DFT results

Formula	Space group	System	Method	Remark	Result
Zr4Al3	P6/mmm	Zr on Al's site paired with one Al vacancy	RPBE	the same calculation in r2SCAN missed its lab check on diffusion in compounds; a lower path may exist	activation energy for migration along [001] 5.45 eV; activation enthalpy for diffusion parallel to c, ΔH_f + ΔH_m, at stoichiometry and 300 °C 8.00 eV
surface reaction Al(CH2CHCH2)(CH3)2_ads → Al(CH3)2_ads + CH2CHCH2_ads at the Al/Ni-terminated (110) surface of NiAl	-	-	harmonic transition-state theory on rev-vdW-DF2	this method missed its lab check on barriers; the saddle has no imaginary mode on a rigid slab	decadic logarithm of the forward rate coefficient in s⁻¹ at 200 °C 9.7; decadic logarithm of the forward rate coefficient in s⁻¹ at 300 °C 10.3; decadic logarithm of the forward rate coefficient in s⁻¹ at 400 °C 10.8; log₁₀(k_−1/s⁻¹), reverse step, per site with θ = 1 for each reacting adsorbate, T = 300 °C 7.7; reactive sticking coefficient at 300 °C (log10) 0.0
Ir(111), with a quarter layer of O in fcc hollows (2×2)	-	Si atom (bonded to H and 3 Cl, and to O and Ir of the surface) of intact adsorbed SiHCl3, coverage 0.98 per nm²	PBEsol ΔSCF on r2SCAN+rVV10 geometries	not checked against measurements; partly dissociated, with a bond stretched by over 18%; at best metastable, as a reacted form is lower	Si 2p3/2 binding energy plus the adsorbate-free surface's work function, minus the 2p3/2 binding energy of Si bonded to H and 3 Cl in gas-phase SiHCl3 -2.63 eV
amorphous InGaZnO4 of low density (5.24 g/cm³)	-	In atom (bonded to 5 O; 3.09 Å from the defect) at interstitial H (charge +1; as a hydroxyl; nearest metals Zn at 2.4 Å, In at 2.6 Å, In at 2.9 Å, In at 3.1 Å and Ga at 3.2 Å)	LAK on r2SCAN geometries	such values missed their lab check, which had only other elements; a learned potential made the glass	quadrupole coupling constant C_Q of ¹¹⁵In 226 MHz
a 5-atom Rh cluster on bare α-MoO3(010)	-	unreacted with the surface	PBEsol	the same calculation in r2SCAN+rVV10 missed its lab check; an atom lies within the surface	energy of the heaped or upright form less the flat-lying form -0.36 eV
cobalt interstitial embedded in the layer of an unsupported 2H-MoTe2 monolayer	-	-	r2SCAN+rVV10	not checked against measurements	binding energy of the free neutral atom to the sheet (positive if bound) 3.45 eV
the gas-phase reaction BMe2(iPr) → BMe2 + iPr	-	-	a collision-limit estimate on ωB97M-V//PBE0-D3(BJ)	not checked against measurements	upper-bound log10 k(p→∞) at 200 °C, with k in s⁻¹ -24.8; upper-bound log10 k(p→∞) at 300 °C, with k in s⁻¹ -17.0; upper-bound log10 k(p→∞) at 400 °C, with k in s⁻¹ -11.5
Si (Fd-3m) with Tl on 1.56% of the Si sites (7.7×10²⁰ cm⁻³)	-	periodic array of neutral dopants, at the undoped r2SCAN lattice, no spin-orbit coupling	LAK on r2SCAN geometries	not checked against measurements	Fermi energy measured down from the top of the valence band in the dopant-free host with as many holes and a uniform neutralizing background 0.254 eV
Mo substituting for Ta in amorphous Ta2N	-	averaged over sites	r2SCAN	a learned potential made the glass	Mo Bader charge 0.57 e; V_Bader(Mo) 15.4 Å³; magnetic moment of Mo 0.0 μB; distance from Mo to its nearest neighbor 2.08 Å
tetragonal TiBaO3	-	gallium-on-barium substitution	DD-RSH-CAM	the perfect host is probably unstable at 0 K	closest gallium–oxygen distance, charge state +1 1.88 Å; distance of the Ga atom from the lattice site, charge +1 1.35 Å; closest gallium–oxygen distance, charge state -1 2.36 Å; distance of the Ga atom from the lattice site, charge -1 0.44 Å
reaction Co(Me-amd)* + H* → Co* + HMe-amd* on Si-terminated CoSi2(111)	-	HMe-amd: N,N'-dimethylacetamidine, Me-amd: N,N'-dimethylacetamidinate	optB88-vdW//rev-vdW-DF2	the same calculation in rev-vdW-DF2 missed its lab check; only an estimate, as no saddle converged	activation energy E_a (reference: reactants adsorbed separately) 1.04 eV
HO2⁻ oxidation of the germanium–hydrogen bond of GeF3-H in aqueous medium	-	3 more waters included explicitly, 1 mol dm⁻³ etchant, oxidation proceeds stepwise	LC-ωPBE-D3(BJ)/SMD//B3LYP-D4	this method missed its lab check; the change with temperature is unreliable; ωB97M-V's barriers for Ge and SiGe are far above those from measured etch rates	log10 of the Eyring rate constant per bond (s⁻¹) at 80 °C and 1 M etchant -7.2
Mo(N(CH3)2)4 adsorbed on Mo(110) precovered with 9.1 NH per nm²	-	surface cell area 1.75 nm²	rev-vdW-DF2	this method missed its lab check on clean surfaces; the layer rearranges into a higher form than its reference, and a lower one may exist; an adsorbed state may be short-lived	adsorption energy relative to that on the clean surface (positive = destabilized) 2.74 eV
O-site vacancy in 1:2 Ga:Zn amorphous oxide (cation atomic ratio)	-	number of atoms: 156, sample index: 1, Fermi level: CBM, reference: ½O2	HSE06	a learned potential made the glass; not checked against measurements	combined formation (lowest) and long-range migration energy, E_f + E_b, in the +2 charge state 4.49 eV
the reaction HCl* → Cl* + H* on Si-terminated C54-TiSi2(111) precovered with 8.8 Si per nm²	-	1.36 nm² cell	RPBE//rev-vdW-DF2	-	activation barrier relative to the adsorbed reactant 0.50 eV; reverse barrier referenced to the products adsorbed separately 1.39 eV; E_TS − E(gas-phase reactant) 0.54 eV; transition-state energy relative to that on the clean surface, both referenced to the gas phase 0.30 eV
Si-doped wurtzite Al0.75Sc0.25N with Si on 6.25% of cation sites and charge-compensating vacancies on 2.08% of cation sites	-	(0001)-oriented film at +1% biaxial strain, single Al32Sc12Si3N48 special quasirandom structure	r2SCAN+rVV10	-	volumetric mass density 3.317 g/cm³; effective polar optical phonon frequency in the plane normal to c 606 cm^-1; effective IR-active phonon frequency for E ∥ c 494 cm^-1
first intermediate for Ga-O bond breaking with aqueous HF2⁻ as the etching species (Ga2O3 represented by the GaF2(H2O)-OGa(OH)2(H2O) cluster)	-	3 further explicit waters, etchant at 1 mol/L, a path on which the metal first binds the new group; at this point: with the bond whole and a new group other than water on the metal	ωB97M-V/SMD//B3LYP-D4	-	WBI of the Ga–O bond to the leaving group 0.38; IAO net charge q(Ga) of the central atom 1.36 e; intrinsic atomic orbital (IAO) charge of the departing oxygen -0.83 e
tetragonal Ga2Nb3	P4/mbm, no. 127	structure optimized with r2SCAN	PBEsol + Boltzmann transport with a constant mean free path	the same calculation in r2SCAN missed its lab check; so anisotropic that a polycrystal's value can lie far from the mean	295 K ordinary Hall coeff. (low field, B along a, − for electrons, + for holes) 5.72 ×10⁻¹⁰ m³/C; low-field ordinary Hall coeff. (295 K, B ∥ c, n-type negative) -3.23 ×10⁻¹⁰ m³/C; ordinary Hall coefficient R_0 in the weak-field limit at 295 K, averaged over directions (negative for electron-like carriers) 2.73 ×10⁻¹⁰ m³/C
bare TiN(100) surface	-	acetic acid adsorbed, 1.16 nm² supercell	rev-vdW-DF2//r2SCAN+rVV10	not checked against measurements; its electronic state is in doubt	ΔE_ads for the molecularly adsorbed state (negative = stable) -1.04 eV
amorphous In-Ga-Zn oxide (In:Ga:Zn = 5:1:3)	-	In atom (bonded to 5 O at 2.11 to 2.17 Å), defect-free, quenched sample 1	HSE06 on r2SCAN geometries	such values missed their lab check, which had only other elements; a learned potential made the glass	quadrupole coupling constant C_Q of ¹¹⁵In 144 MHz
a-Al2O3 (7.2 OH/nm²)	-	reaction O-H* + MoO2Cl2 → O-MoO2Cl* + HCl at a full inhibitor layer of ethanol (bound by EtOH + OH* → C2H5O* + H2O; 5.4 per nm²), supercell area 1.11 nm², p_gas = 10 Pa	transition-state theory on optB88-vdW//r2SCAN+rVV10	not checked against measurements; one patch of a glass that a learned potential made; the slab has a lower form; with estimated vibrations	log10 of the site-normalised net rate (s⁻¹) at 250 °C, parallel reactions not considered 2.1; log10 of the site-normalised net rate (s⁻¹) at 400 °C, parallel reactions not considered 1.3; log10 of the site-normalised net rate (s⁻¹) at 550 °C, parallel reactions not considered 0.9
CH4 adsorbed on fluorinated wurtzite ZnO(10-10), with 11.9 F per nm²	-	coverage 0.75 per nm², intact	r2SCAN+rVV10	the surface is metastable, as it has a lower form	shortest nonbonded H···Zn distance between adsorbate H and surface Zn 2.92 Å; largest C-H bond length change, adsorbed minus free molecule 0.003 Å
amorphous SiO2 with 4.1 Si-CH3 per nm²	-	band of the C-H stretch of CH3 bonded to Si (one mode per cell), cell area 1.5 nm²	r2SCAN+rVV10	one small patch, and a learned potential made the glass	mean length of the bonds involved in the stretch 1.077 Å; Cartesian harmonic force constant k coupling the two atoms along their bond 32.9 eV/Å²
gaseous RuO	-	name: ruthenium monoxide	binary-encounter-Bethe (BEB) theory on Hartree-Fock orbitals with an ωB97M-V threshold	not checked against measurements; Hartree-Fock's electronic state may differ from DFT's	peak electron-impact TICS 6.89 Å²; electron energy at the peak of the ionisation cross section 82 eV